| Crystal | System | Method | Remark | Result |
|---|---|---|---|---|
| reaction iPr-dad* → CH3CH(CH2)NCHCHNCH(CH3)CH3* + H* on Al-terminated NiAl(100) | iPr-dad: 1,4-diisopropyl-1,4-diazabutadiene | r²SCAN+rVV10//rev-vdW-DF2 | not checked against measurements | reaction energy for separately adsorbed reactants and products -0.69 eV |
| GaN | Cl interstitial (Cl(i)), charge +1, no free-carrier scattering, 1e20 defects/cm³ | HSE06 (partly with r²SCAN force constants) + T-matrix and Boltzmann transport | the same calculation in r2SCAN missed its lab check on dopants that give free carriers; the defect's scattering is probably a little low; rough, as a distortion around the defect is nearly unstable | 300 K lattice thermal conductivity k⊥c 62.0 W/(m·K); lattice thermal conductivity along the c axis at 300 K 55.9 W/(m·K) |
| aqueous cleavage of the Zn-O bond of Zn(OH)(H2O)2-OGa(OH)2(H2O) (a cluster model of an oxide of In, Ga, Zn or Sn, such as IGZO or ITO) by H2O2 (keeping its O-O bond) | 3 further explicit waters, etchant at 1 mol/L, a path on which the metal first binds the new group | r²SCAN-D4/SMD//B3LYP-D4 | this method missed its lab check; the change with temperature is unreliable; the metal has fewer neighbors than in many solids, so may react far more easily than its film; the metal may hold too few waters; ωB97M-V's barriers on metals are below measured ones; forms with a further bridge, which can be much lower, were left out | lg(k/s⁻¹) per bond from Eyring theory at 80 °C and c(etchant) = 1 mol/L 9.7 |
| AlN | Zn substituting for Al next to Zn substituting for Al (Zn(Al)–Zn(Al)), in its lowest form at each charge | r²SCAN | the spin is unsure; not checked against measurements | lowest eigenvalue of the elastic dipole tensor in charge state +1, with the Fermi level at the VBM (positive for lattice expansion) 4.4 eV; intermediate principal double-force moment of the defect (elastic dipole, positive = expansive), charge +1, Fermi level at the top of the valence band 9.4 eV; elastic dipole tensor, max. principal value (q = +1, EF at VBM, > 0 for expansion) 12.2 eV |